compound  symmetry  system  functional  remark  result
trigonal Tl₂MnF₆  P-3m1  -  CHGNet 0.3.0 (machine-learned potential)  -  single-crystal elastic constant C11 43.42 GPa; single-crystal elastic constant C12 31.03 GPa; single-crystal elastic constant C13 29.17 GPa; single-crystal elastic constant C33 50.48 GPa; single-crystal elastic constant C44 -9.66 GPa
cubic LaSn  Pm-3m  -  WC  doubtful: the cell is unstable against strain in DFT  single-crystal elastic constant C11 -1.41 GPa; single-crystal elastic constant C12 85.89 GPa; single-crystal elastic constant C44 -5.98 GPa
tetragonal Ti₄TaSi₅  P4/mmm  -  PET-OMat-S (machine-learned potential)  -  single-crystal elastic constant C11 227.3 GPa; single-crystal elastic constant C12 75.94 GPa; single-crystal elastic constant C13 112.2 GPa; single-crystal elastic constant C33 234.8 GPa; single-crystal elastic constant C44 51.90 GPa
double perovskite Cs2CuBiCl6  Fm-3m  -  GAM  -  single-crystal elastic constant C11 37.59 GPa; single-crystal elastic constant C12 15.45 GPa; single-crystal elastic constant C13 25.62 GPa; single-crystal elastic constant C33 23.93 GPa; single-crystal elastic constant C44 10.75 GPa
rhombohedral Ba₂TlSbO₆  R-3  -  DFT (PBEsol)  doubtful: the cell is unstable against strain in DFT  single-crystal elastic constant C11 152.9 GPa; single-crystal elastic constant C12 139.1 GPa; single-crystal elastic constant C13 82.59 GPa; single-crystal elastic constant C33 199.0 GPa; single-crystal elastic constant C44 20.78 GPa
tetragonal AuZn₂Ge  P4/mmm  -  DFT (PBEsol)  doubtful: the cell is unstable against strain in DFT  single-crystal elastic constant C11 88.64 GPa; single-crystal elastic constant C12 108.6 GPa; single-crystal elastic constant C13 88.49 GPa; single-crystal elastic constant C33 154.2 GPa; single-crystal elastic constant C44 19.58 GPa
cubic Ba₂IrPdO₆  Fm-3m  on the lattice of Ba2IrNiO6  CHGNet 0.3.0 (machine-learned potential)  -  single-crystal elastic constant C11 -59.29 GPa; single-crystal elastic constant C12 241.5 GPa; single-crystal elastic constant C44 37.64 GPa
hexagonal NbRu₂  P6₃/mmc  -  SevenNet-l3i5 (machine-learned potential)  -  single-crystal elastic constant C11 214.0 GPa; single-crystal elastic constant C12 182.2 GPa; single-crystal elastic constant C13 216.4 GPa; single-crystal elastic constant C33 291.9 GPa; single-crystal elastic constant C44 -63.19 GPa